Q: What does r²SCAN+rVV10 give for an antipolar Pbca ZrO2 (001) slab in vacuum (6 cation layers) (indexing cell 10.1 × 5.3 × 5.1 Å, biaxial strain: +1.5%, adsorbates: none) (remark: not checked against measurements; it may have no barrier to the lower form; only metastable)?
A: The surface stress fxx (x along the 5.34 Å cell edge, tensile > 0) is 0.41 N/m, the τ⊥ (surface stress normal to the 5.34 Å cell edge, tension positive) is -3.13 N/m and the magnitude of the surface shear stress along the 5.34 Å cell edge is 0.01 N/m.

Task: estimate the optB88-vdW on rev-vdW-DF2 geometries result for an ordered monolayer of the alkene C8H8 (C-H* + R-CH=CH2 → C-CH2CH2R*, R = phenyl) on H-terminated diamond(111), with one H on each top C atom (remark: this kind of calculation missed its lab check).
Answer: molecular areal density of lowest energy per molecule (candidates 3.65, 4.56 and 5.21) 4.56 molecules/nm²

Q: What does transition-state theory with Eckart tunneling on PW6B95-D3(BJ)//ωB97X-D3(BJ) give for the gas-phase reaction of RhCl(CO)2 with PH3 giving the oxidative-addition product RhH(PH2)Cl(CO)2 (remark: the same calculation in ωB97M-V missed its lab check on rates; overstated, as the saddle lies below the reactants; may be far slower at low pressure; the pair may be trapped as a complex)?
A: The log10 of the high-pressure-limit rate constant (cm³ molecule⁻¹ s⁻¹) at 100 °C is -9.7, the log10 of the high-pressure-limit rate constant (cm³ molecule⁻¹ s⁻¹) at 200 °C is -10.4, the log10 of the high-pressure-limit rate constant (cm³ molecule⁻¹ s⁻¹) at 300 °C is -10.9 and the log10 of the high-pressure-limit rate constant (cm³ molecule⁻¹ s⁻¹) at 400 °C is -11.2.

Task: estimate the HSE06 hybrid DFT result for Ca on Ga's site next to Cd on Ga's site in wurtzite GaN in P63mc (charge -1, spin 1/2, about Cs symmetry, nucleus: Ga with 4 N at 1.90 to 1.96 Å, 3.55 Å from the atom with the most spin, mean of 2 alike).
Answer: ⁶⁹Ga quadrupole coupling constant -12.3 MHz, electric field gradient asymmetry parameter 0.69, Voronoi spin population of the atom -0.002 electrons and Np↑ − Np↓ in the atom's PAW sphere -0.001 electrons

Task: estimate the DFT (PBEsol) result for diffusion of the pair of substitutional P and a vacancy on Ni sites in bulk NiAl (remark: the same calculation in r2SCAN missed its lab check; a path might leave an antisite behind).
Answer: migration energy 1.95 eV

Task: estimate the PBE0-D3(BJ)//ωB97X-D3(BJ) result for the reactant complex (RC) for the abstraction Pt(CH3)2(CO)2(g) + OH(g) → Pt(CH2)(CH3)(CO)2(g) + H2O(g) (spin doublet) (remark: not checked against measurements).
Answer: enthalpy at 298 K with respect to the infinitely separated reactants -46.5 kJ mol⁻¹

Q: What does r²SCAN on r²SCAN+rVV10 geometries give for intact adsorbed BCl3 on AlN(10-10) with coadsorbed OH and H, one on each first-layer Al and N atom, respectively (surface coverage 1.08 nm⁻²) (remark: the surface is metastable, as it has a lower form; a bond of the surface opens)?
A: The vacuum-level shift upon adsorption (vs. the adsorbate-free surface) is 1.28 eV.

Task: estimate the ωB97M-V//ωB97X-D3(BJ) result for the reaction PtCl2(CO)2(g) + SiHCl3(g) → Pt(SiCl3)Cl(CO)2(g) + HCl(g).
Answer: Eckart tunneling correction factor for the highest transition state at 100 °C 1, Eckart tunneling correction factor for the highest transition state at 200 °C 1, Eckart tunneling correction factor for the highest transition state at 300 °C 1 and Eckart tunneling correction factor for the highest transition state at 400 °C 1

Task: estimate the r²SCAN molecular dynamics result for the recoil ejection of AlO from the surface of initially bare Al(111), then modified (added O: 3.6 per nm²) (kick along the outward normal to the group AlO as a whole with ligands that it shared with its neighbours, which has 6 Al-Al, 1 Al-O and 2 O-Al bonds to the surface and whose Al lies 0.61 Å below the highest atom, 0.83 nm² cell at 0 K, one trajectory after a recoil of 12.33 eV).
Answer: kinetic energy of AlO along the surface normal at t = 63.91 fs 3.25 eV, kinetic energy of AlO along the surface normal at t = 77.68 fs 2.45 eV, kinetic energy of AlO along the surface normal at t = 93.59 fs 1.84 eV, kinetic energy of AlO along the surface normal at t = 112.84 fs 1.47 eV, kinetic energy of AlO along the surface normal at t = 133.06 fs 1.31 eV and kinetic energy of AlO along the surface normal at t = 152.97 fs 1.19 eV

Task: estimate the HSE06 hybrid DFT result for O-deficient site (V_O) with added F close to the a-ZrO2/a-Al2O3 interface (within non-crystalline Al2O3, 0.1 Å from interface no. 1) (remark: one site in one model; includes a wider rearrangement of the stack; a lower structure may be missing; not checked against measurements).
Answer: ΔE_pass relative to F2 molecules, EF at mid-gap of a-ZrO2 (negative = exothermic) -4.07 eV and defect passivation energy using HF precursor, 1/2 H2 released, mid-gap Fermi level of amorphous ZrO2 (negative = energy released) -1.17 eV

Task: estimate the rev-vdW-DF2 result for SiBrN(CH3)2/Mo5Si3(110) (Si-terminated) (remark: this method missed its lab check).
Answer: ΔE_form against gas-phase CH4, NH3, SiH4, HBr and H2 -0.62 eV

Task: estimate the r²SCAN on HSE06 geometries result for the Zr(Hf)–In(Hf) complex in m-hafnia (charge 0, spin 1/2, about C1 symmetry, nucleus: Hf with 7 O at 2.07 to 2.18 Å, 2.07 Å from the atom with the most spin).
Answer: Voronoi spin population of the atom -0.016 electrons

Task: estimate the RPBE//r²SCAN+rVV10 result for the reaction Mg(OH)* + F* → Mg vacancy + MgF(OH)(g) at a top Mg atom (originally bonded to 5 F) on MgF2(110) (1.58 nm² cell) (remark: not checked against measurements).
Answer: desorption energy (E_des) of the etch product 4.42 eV

Q: What does r²SCAN+rVV10 give for the band of the O-H stretch of OH bonded to Ru and Si (one mode per cell) at the reacting site before the step O-Ru(C5H5)* + H2O + H2O → O-Ru(OH)* + CpH + H2O (earlier: RuCp2 binds at O-H and loses Cp as CpH) on α-cristobalite SiO2(101) surface with 4.9 single silanol groups per nm² (1.6 nm² supercell) (remark: such values missed their lab check in r2SCAN+rVV10)?
A: The harmonic vibrational frequency is 3787 cm⁻¹, the Morse-estimated fundamental ν01 is 3602 cm⁻¹ and the harmonic frequency with H replaced by D is 2756 cm⁻¹.

Q: What does harmonic transition-state theory on RPBE//rev-vdW-DF2 give for the reaction SiH4* + Cl* → SiH3* + HCl* on Si-terminated tetragonal MoSi2(112) precovered with 8.1 Cl per nm² (1.24 nm² cell) (remark: the surface itself rearranges; the layer has a lower arrangement that the search missed; the barrier may be too high, as the path starts above the reactants' lowest state; the layer rearranges into a higher form than its reference, and a lower one may exist; may include a further rebuilding of the surface)?
A: The base-10 logarithm of the per-site forward rate constant in s⁻¹ at 200 °C and unit coverages is -12.0, the base-10 logarithm of the per-site forward rate constant in s⁻¹ at 300 °C and unit coverages is -7.9 and the base-10 logarithm of the per-site forward rate constant in s⁻¹ at 400 °C and unit coverages is -4.9.

Task: estimate the r²SCAN on HSE06 geometries result for Tc(Si) in beta-silicon nitride (spin-1/2 center with charge +2, near-Cs symmetry).
Answer: combined contribution of all nitrogen atoms to the net spin magnetisation 0.27 electrons, combined contribution of all silicon atoms to the net spin magnetisation 0.06 electrons and combined contribution of all technetium atoms to the net spin magnetisation 0.67 electrons

Task: estimate the ωB97M(2) with measured sublimation enthalpies and rev-vdW-DF2's formation energy of the solid result for the reaction ScCp2Cl(g) + SiCl4(g) + 5/2 H2(g) → ScSi(s) + 5 C2H2(g) + 5 HCl(g) (remark: the same calculation in ωB97M-V missed its lab check).
Answer: ΔrH(298 K) 15.06 eV

Task: estimate the HSE06 ΔSCF on r²SCAN+rVV10 geometries result for an O atom (in CH3AlClO3; bonded to C and O; accepting an H bond from O) of the adsorbed product of the step O-AlMeCl* + O3 → O-AlCl(OOOMe)* (earlier: AlMe2Cl monomer binds at O-H and loses Me as CH4) on hydroxylated α-Al2O3(0001) surface with 15.3 bridging OH groups per nm² (surface coverage 0.73 nm⁻²) (remark: not checked against measurements; the product may have lower forms; less sure, as electrons probably drifted into a level that the hole pulls down).
Answer: BE(O 1s) − BE(O 1s, O bonded to O in O3 gas) -4.17 eV

Task: estimate the PBEsol on HSE06 geometries result for an N dangling bond (backed by two Si and one Ga) (charge +1; 1.3 Å into the amorphous Si3N4 from the interface at the metal face (0001) of Al0.25Ga0.75N; nearest its centre are N at 0.0 Å, Si at 1.7 Å and Si at 1.8 Å) in a stack of Si3N4 on the polar faces of Al0.25Ga0.75N (remark: atoms' shifts narrowly missed their lab check; one small model of the interface; includes a wider rearrangement of the stack).
Answer: defect-induced initial-state N 1s core-level shift for one atom 2.9 Å from the defect center 0.36 eV, initial-state N 1s core-electron binding energy shift (ΔCEBE) induced by the defect on one atom lying 3.0 Å from its centre, the 3rd of 3 classes at that radius from highest to lowest value -0.07 eV, defect-induced chemical shift of the nitrogen 1s binding energy (initial state, one atom, 2nd highest value among 3 environments at 3.0 Å from the defect centre) 0.09 eV, defect-induced N 1s BE shift without final-state effects (one atom 3.0 Å from the defect center, maximum signed value of the 3 site types there) 0.25 eV, defect-induced initial-state Ga 2p core-level shift for one atom 3.1 Å from the defect center 0.81 eV and defect-induced initial-state N 1s core-level shift for one atom 3.1 Å from the defect center 0.09 eV

Q: What does B3LYP-D4/C-PCM give for the first transition state in the aqueous cleavage of the Si-O bond of Si(OSiH3)2(O⁻)-OSiH3 (a cluster model of SiO2 in an alkali) by water (3 further explicit waters, in pure water, associative path; at this point: Si-O forms and H transfer)?
A: The length of the Si–O bond to the leaving group is 1.670 Å, the magnitude of the imaginary wavenumber is 156 cm⁻¹, the Si···O distance for the bond being formed is 2.429 Å and the entering group–reaction centre–leaving group angle is 174 deg.

Task: estimate the RPBE ΔSCF on r²SCAN+rVV10 geometries result for a surface Mo atom (bonded to 10 Mo, and to N of the adsorbate; 0.1 Å above the adsorbate-free surface's top heavy atom) beside intact adsorbed MeNH2 on bare Mo(110) (coverage 0.89 per nm²) (remark: its lab check passed, but had no case like this).
Answer: binding energy of the Mo 3d5/2 photoemission line (zero at the Fermi level, calibrated using one measured line) 227.81 eV and molybdenum 3d5/2 core-electron binding energy shift (ΔCEBE) from the same level in the substrate -0.08 eV

Task: estimate the LAK with a full core hole on r²SCAN geometries result for an O atom (neighbours Ga at 1.80 Å (which has 4 O), Ga at 1.86 Å (4 O), Zn at 2.05 Å (5 O); 3.01 Å from the defect) at an O vacancy (charge 0; the missing O was bonded to 1 In and 2 Ga; nearest metals Ga at 1.8 Å, In at 1.8 Å, Ga at 2.8 Å, Ga at 3.3 Å and Zn at 3.3 Å) in amorphous In-Ga-Zn oxide (In:Ga:Zn = 1:3:2) (1 eV broadening, energy scale calibrated to ZnO's measured peak) (remark: such values missed their lab check; a learned potential made the glass).
Answer: O K-edge absorption onset at a cross section of 0.25 Mb 531.55 eV, O K-edge XAS centroid (528–548 eV) 539.14 eV, energy of the 1st of 4 peaks in the oxygen K-edge X-ray absorption spectrum 534.5 eV, O K-edge absorption peak energy (2nd of 4 peaks) 538.4 eV, O K-edge XAS peak energy E_peak (3rd of 4) 540.7 eV and energy of the 4th of 4 peaks in the oxygen K-edge X-ray absorption spectrum 545.7 eV

Task: estimate the HSE06 hybrid DFT result for In-site W near the a-HfO2/a-In3GaZn2O8 interface (site in the amorphous In3GaZn2O8 film, 0.7 Å off interface 2, CN = 6 (O)) (remark: one site in one model).
Answer: M_tot (spin) for charge state +2 1 μ_B, length of the shortest bond formed by the W atom, with O, charge state +2 1.757 Å, IAO partial charge on W (charge state +2) 1.82 e and largest Hirshfeld-projected spin on any one atom, an W atom, charge state +2 0.78 μ_B

Task: estimate the DD-RSH-CAM result for Ca on Ta's site in ferroelectric LiTaO3 in R3c (remark: this charge state isn't settled).
Answer: Ca–O nearest-neighbour bond length for charge -3 2.18 Å and Ca off-site displacement, q = -3 0.02 Å

Task: estimate the DFT (PBEsol) result for randomly placed Ge atoms on Al sites in RuAl in Pm-3m (11.8 per 100 lattice sites, or 24% of the Al sites).
Answer: typical Ge–Ge nearest-neighbor distance 3.08 Å, typical dNN(Ge→Al) 2.97 Å, typical dNN(Ge→Ru) 2.53 Å, typical Al–Al nearest-neighbor distance 2.93 Å, typical dNN(Al→Ru) 2.56 Å and typical Ru–Ru nearest-neighbor distance 2.94 Å

Task: estimate the ωB97M-V//ωB97X-D3(BJ) result for the reactant complex of the gas-phase oxygen transfer IrCp + N2O → IrOCp + N2 (triplet multiplicity) (remark: not checked against measurements; strong spin-orbit coupling is left out).
Answer: enthalpy at 298 K with respect to the infinitely separated reactants -106.1 kJ mol⁻¹

Q: What does HSE06 hybrid DFT give for the Zn(In)–Mg(In) complex in cubic indium(III) oxide (charge -1, spin 1/2, on the In site with 6 O at a mean 2.18 Å and the In site with 6 O at a mean 2.19 Å, about C1 symmetry, nucleus: Zn with 5 O at 2.01 to 2.24 Å, part of the defect, 2.67 Å from the atom with the most spin) (remark: this charge is never the stable one)?
A: The ⁶⁷Zn quadrupolar coupling constant CQ is 17.3 MHz, the electric field gradient asymmetry parameter is 0.22, the Voronoi spin population of the atom is 0.001 electrons, the s contribution to the site's PAW-sphere spin magnetisation is -0.004 electrons, the Np↑ − Np↓ in the atom's PAW sphere is -0.004 electrons and the d-orbital spin population in the atom's PAW sphere is 0.010 electrons.

Q: What does DFT (PBEsol) give for the band of the Mo-O stretch of O bonded to Mo (the lower in wavenumber of 2 such; one mode per cell) at the reacting site after the step S-H* + MoO2Cl2 → S-MoO2Cl* + HCl on SH/H-terminated Ge(100)-(2×1) (one of each per dimer, all SH on the same side of the dimer row) (1.3 nm² supercell) (remark: not checked against measurements; the product may have lower forms)?
A: The integrated IR absorption intensity per cell, polarised along the surface normal is 15 km/mol.

Q: What does ωB97M-V/C-PCM//B3LYP-D4 give for the aqueous cleavage of the Si-Ge bond of SiH(GeH3)(OH)-GeH3 (a cluster model of SiGe) by HF2⁻ with NH4⁺ (3 further explicit waters, etchant at 1 mol/L, its parts already together, associative path) (remark: this method missed its lab check; ωB97M-V's barriers for Ge and SiGe are far above those from measured etch rates)?
A: The Δ‡G at 25 °C (greatest increase from the reactants or any preceding local minimum) is 67.4 kJ mol⁻¹ and the log10 of the Eyring rate constant per bond (s⁻¹) at 25 °C and 1 M preassociated etchant is 1.0.

Task: estimate the r2SCAN meta-GGA result for an In atom (with a share of the trapped electrons; neighbours O at 2.12, 2.15, 2.21 and 2.33 Å; nearest metal Ga at 2.63 Å; 1.85 Å from the defect) at an O vacancy (charge 0; the missing O was bonded to 1 In and 2 Ga; nearest metals Ga at 1.4 Å, In at 1.9 Å, Ga at 2.2 Å, In at 3.6 Å and Ga at 3.7 Å) in a-InGaO (In:Ga = 1:1) (remark: such values missed their lab check, which had only other elements; a learned potential made the glass; the sign means little, as η is near 1).
Answer: ¹¹⁵In quadrupole coupling C_Q (eQV_zz/h) 299 MHz and quadrupolar asymmetry parameter ηQ 0.97

Q: What does RPBE on rescaled PBEsol geometries give for a freestanding 1.7 nm thick membrane with (10-10) surface orientation, made of cobalt in #194 (16-atomic-layer slab, Co termination on both sides, each cut 0.71 Å above the adjacent layer, 300 K, current ∥ [1-210]) (remark: not checked against measurements)?
A: The G_ball/W is 24.3 G₀/nm, the ballistic conductance per unit cross-sectional area is 1.08 ×10¹⁵ S/m², the ballistic conductance per area normalized to the bulk value is 1.01, the (σ/τ)/(σ/τ)_bulk at equal constant τ is 1.01 and the majority-spin ballistic conductance fraction G_maj/(G_maj + G_min) is 46 %.

Task: estimate the HSE06 ΔSCF on r²SCAN+rVV10 geometries result for an N atom (bonded to H and 2 C) of intact adsorbed imidazole on hydroxylated anatase TiO2 (001) facet with 4.7 singly coordinated OH groups per nm² (surface coverage 0.78 nm⁻²) (remark: not checked against measurements; the real surface's full reconstruction is left out).
Answer: core-level N 1s binding-energy shift (relative to N bonded to H and 2 C in gaseous imidazole) 0.44 eV